Calculated properties

1. ZrN in Fm-3m, Co migration by the vacancy mechanism, on N's site, paired with a vacancy of N: RPBE on r²SCAN geometries (remark: not checked against measurements; activation energies built on it missed their lab check) barrier to long-range 3D migration 2.68 eV, highest saddle-point energy for solute jumps, relative to the most stable solute–vacancy pair 2.23 eV
2. N2H4 adsorbed on the Hf/N termination of HfN(100): rev-vdW-DF2 (remark: the program warned about an electronic state) adsorption-induced change in zero-point energy 0.07 eV, q_ads (Bader) -0.10 e, ΔWF on adsorption, 1.03 nm² per adsorbate -0.46 eV, highest harmonic vibrational frequency of the adsorbate 3319 cm^-1
3. amorphous multicomponent oxide with In, Ga and Zn cations in a mole ratio of 2:2:1, In atom (bonded to 6 O; 3.49 Å from the defect) at interstitial H (charge +1; as a hydroxyl; nearest metals In at 2.3 Å, Ga at 2.6 Å, In at 2.6 Å, In at 2.7 Å and Ga at 2.9 Å): HSE06 on r²SCAN geometries (remark: such values missed their lab check, which had only other elements; a learned potential made the glass) ¹¹⁵In NQCC (C_Q) 144 MHz
4. gallium nitride in P6_3mc, wurtzite, [2-1-10] tension at a fixed hydrostatic pressure of 4 GPa, other stress components relaxed, stress and strain relative to the hydrostatic state: DFT (r2SCAN) (remark: not checked against measurements) ideal tensile strength (first maximum of the true stress) 39.5 GPa, ε_eng at peak tensile stress 23.8 %
5. CF2 on hydroxylated hexagonal La2O3(0001) at 10.0 OH nm⁻², associative (non-dissociative) adsorption at 0.83 nm⁻²: r²SCAN+rVV10 (remark: one of several forms of this termination; the surface is metastable, as it has a lower form; at best metastable, as a reacted form is lower in r2SCAN+rVV10; a bond of the surface opens) d_min(C_ads-La_surf) 2.83 Å, d_min(C_ads-O_surf) 1.41 Å, shortest donor-H-to-acceptor distance in O-H···F hydrogen bonds from the surface 2.10 Å, largest-magnitude change in C-F bond length on adsorption (signed) 0.133 Å
6. Si–O bond cleavage in SiF3-OSi(CH3)3 (silylated oxide or low-k film cluster model) by HF2⁻ in aqueous solution, associative pathway, 3 additional explicit waters, etchant concentration 1 mol/L: PBE0-D3(BJ)/SMD//B3LYP-D4 (remark: this method missed its lab check; the change with temperature is unreliable; rough, as its top isn't a saddle) log10 of the pseudo-first-order Eyring rate constant per bond in s⁻¹ at 80 °C and 1 mol/L etchant 6.3
7. amorphous multicomponent oxide with In, Ga and Zn cations in a mole ratio of 2:1:1, O atom (bonded to 2 In and 1 Zn; 2.91 Å from the defect) at an O vacancy (charge 0; the missing O was bonded to 2 In and 2 Zn; nearest metals In at 1.3 Å, In at 1.8 Å, Zn at 2.3 Å, Zn at 2.7 Å and Ga at 3.5 Å): DFT (r2SCAN) (remark: not checked against measurements; a learned potential made the glass; includes a lasting rearrangement of the glass; with the core hole its sign may differ) O 1s BE shift (initial state only) vs. mean O BE of the defect-free film -0.13 eV, initial-state O 1s core-level binding energy shift relative to the same atom in the defect-free structure 0.38 eV
8. neutral Pd atom interacting with a neutral Cd atom in vacuum, lowest electronic state found, positive when Cd carries the partial positive charge: scalar-relativistic r²SCAN dipole moment μ at an interatomic distance of 0.35 Å -0.38 D, dipole moment μ at an interatomic distance of 0.4 Å -0.97 D, dipole moment μ at an interatomic distance of 0.45 Å -1.14 D, dipole moment μ at an interatomic distance of 0.5 Å -1.31 D, dipole moment μ at an interatomic distance of 0.6 Å 0.79 D, dipole moment μ at an interatomic distance of 0.7 Å 0.45 D
9. α-As2Te3 in C2/m, Mg on As's site, on the 4i site with 6 Te neighbours at a mean 2.88 Å, in the growth that favours it most, with chemical potentials relative to the elements of -2.12 eV for Mg and 0 eV for As: r²SCAN+rVV10 with HSE06 band edges (remark: not checked against measurements) defect formation energy of the +1 charge state for EF at the valence band edge 0.96 eV, defect formation energy of the -1 charge state for EF at the valence band edge 0.75 eV, midgap formation energy 0.37 eV
10. clean (100) surface of silicon with p(2×2) ordering of buckled dimers, surface Si atom (bonded to 3 Si, and to Cl of the adsorbate; 0.3 Å below the adsorbate-free surface's top heavy atom) beside the adsorbed product of the step SiMe3Cl → SiMe3* + Cl*, adsorbate coverage of 0.85 per nm²: PBEsol ΔSCF on r²SCAN+rVV10 geometries (remark: its lab check passed, but had no case like this; the product may have lower forms) Si 2p3/2 XPS peak position on a binding-energy scale zeroed at the adsorbate-free surface's vacuum level and calibrated with one measured line 105.08 eV, Si 2p3/2 core-level shift with respect to the substrate line 0.74 eV
11. bare Ru(0001), reaction Hf(NO3)4 → HfN4O12* (with its ring open) at a full inhibitor layer of acetylacetone (enol) (bound by Hacac → C5H7O2* + ½ H2; 2.5 per nm²), 1.57 nm² cell, gas at 10 Pa: transition-state theory on optB88-vdW//r²SCAN+rVV10 (remark: not checked against measurements; from a constrained structure, not a true saddle; the adsorbed precursor is ionized, so this holds only at about one per cell; the inhibitors move aside, over an unknown barrier; the rate leaves out the wait in a deeper state, so may be far too fast; the top may be a constrained point on the way into the layer; with estimated vibrations) common logarithm of the net per-site reaction rate in s⁻¹ at 150 °C, competition from other reactions ignored 1.1, common logarithm of the net per-site reaction rate in s⁻¹ at 250 °C, competition from other reactions ignored 0.6, common logarithm of the net per-site reaction rate in s⁻¹ at 350 °C, competition from other reactions ignored 0.2
12. neutral Sc atom interacting with a neutral Co atom in vacuum, lowest state identified, spin-unrestricted SCF: scalar-relativistic r²SCAN 2M_S at R = 0.2 Å 4, 2M_S at R = 0.25 Å 0.00, 2M_S at R = 0.3 Å 0.00, 2M_S at R = 0.35 Å 0.00, 2M_S at R = 0.4 Å 2, 2M_S at R = 0.45 Å 2